First-principles data

Q: What does r2SCAN give for amorphous InGaZnO4 containing an O_i defect (at a site where it rests at charge 0 as a peroxide ion, with O bonded to Ga at 1.88 Å, Zn at 2.07 Å, and O bonded to Zn at 2.00 Å, Zn at 2.22 Å, Fermi level at the conduction band minimum, against ½O2) (remark: a learned potential made the glass; not checked against measurements, and a related check on crystals missed; one site in one model; includes a lasting rearrangement of the glass)?
A: The E^f (q = -2) is -1.09 eV.

Q: What does optB88-vdW//rev-vdW-DF2 give for SiH3SiH2 on N(CH3)2-covered, Si-terminated NbSi2(10-12) (N(CH3)2 coverage 3.9 nm⁻²) (1.53 nm² cell) (remark: the same calculation in rev-vdW-DF2 missed its lab check on clean surfaces; the surface itself rearranges; the layer rearranges into a higher form than its reference, and a lower one may exist; an adsorbed state may be short-lived)?
A: The formation energy relative to SiH4(g) and H2(g) is -0.59 eV and the ΔΔE_ads vs. clean surface (positive = weaker binding) is 0.45 eV.

Task: estimate the HSE06 result for interstitial H in amorphous In-W-Zn oxide (In:W:Zn = 3:1:2) (mean over 4 sites with 2 In + 1 Zn around the hydroxyl's O, Fermi level at the conduction band minimum, against ½H2) (remark: a learned potential made the glass; not checked against measurements; single trapped electrons weren't searched, and may be lower in hybrids).
Answer: E^f (q = +1) -0.30 eV

Task: estimate the r2SCAN+rVV10//rev-vdW-DF2 result for HCOO on Ir(111) with 2.9 preadsorbed PF3 per nm² (1.03 nm² cell) (remark: the same calculation in rev-vdW-DF2 missed its lab check on clean surfaces).
Answer: formation energy relative to H2O(g), CH4(g) and H2(g) 1.15 eV and ΔΔE_ads vs. clean surface (positive = weaker binding) 0.02 eV

Q: What does r2SCAN give for H_i near the Al2O3/4H-SiC(0001) interface (3.8 Å into the amorphous Al2O3 from interface 2, the C face, (000-1), of 4H-SiC against Al2O3, bonded to 2 O at charge +1, bonded to 1 O at charge -1, Fermi level at the VBM of 4H-SiC, against H2 molecules) (remark: one site in one model; includes a wider rearrangement of the stack; not checked against measurements)?
A: The defect formation energy E_f for q = +1 is -0.94 eV.

Task: estimate the HISS result for interstitial hydrogen near the interface of amorphous Al2O3 on (-201) β-Ga2O3 (0.2 Å into the β-Ga2O3 from interface 1, bonded to 1 O at charge +1, bonded to 3 Al at charge -1, Fermi level at the VBM of β-Ga2O3, against H2 molecules) (remark: one site in one model; not checked against measurements).
Answer: defect formation energy E_f for q = +1 -3.94 eV, defect formation energy E_f for q = 0 2.84 eV and defect formation energy E_f for q = -1 6.22 eV

Q: What does HSE06 give for amorphous gallium zinc oxide (Ga:Zn = 5:1 in atomic ratio) with interstitial oxygen (at a site where it rests at charge 0 as a peroxide ion, with O bonded to Ga at 1.92 Å, Ga at 2.02 Å, and O bonded to Zn at 1.99 Å, Ga at 2.05 Å, Fermi level at the conduction band minimum, against ½O2) (remark: a learned potential made the glass; not checked against measurements, and a related check on crystals missed; one site in one model)?
A: The E^f (q = 0) is 1.57 eV and the E^f (q = -2) is -2.24 eV.

Q: What does optB86b-vdW on r2SCAN geometries give for v_{Au}^0 in cubic Au [No. 225] (remark: not checked against measurements)?
A: The energy of formation is 0.61 eV.

Q: What does HSE06 give for V_O near an interface of Hf0.5Zr0.5O2/SiO2/Si(001) (0.2 Å into the Si from interface 4, the lower (001) face of Si against SiO2, at a site bonded to 2 Si, Fermi level at the VBM of Si, against O2 molecules) (remark: one site in one model; not checked against measurements)?
A: The defect formation energy E_f for q = 0 is 4.51 eV, the defect formation energy E_f for q = -1 is 7.14 eV and the defect formation energy E_f for q = -2 is 8.44 eV.

Q: What does RPBE//rev-vdW-DF2 give for HfH(cyclo[CCHCHCHCH]) adsorbed on Hf/N-terminated HfN(100) (remark: the same calculation in rev-vdW-DF2 missed its lab check)?
A: The formation energy (reference species: Hf(s), CH4(g), H2(g)) is 5.64 eV.

Task: estimate the r2SCAN result for V_Ga near the Al2O3/In0.5Ga0.5As(110) interface (5.0 Å into the In0.5Ga0.5As from interface 1, the upper (110) face of In0.5Ga0.5As against Al2O3, at a site bonded to 4 As, Fermi level at the VBM of In0.5Ga0.5As, against α-Ga) (remark: one site in one model; not converged with the cell's size; not checked against measurements).
Answer: defect formation energy E_f for q = -2 3.16 eV

Task: estimate the HISS result for O vacancy close to the Ge(110)/GeO2 interface (0.3 Å into the amorphous GeO2 from interface 1, at a site bonded to 2 Ge, Fermi level at the VBM of Ge, against O2 molecules) (remark: one site in one model; not checked against measurements).
Answer: defect formation energy E_f for q = 0 2.63 eV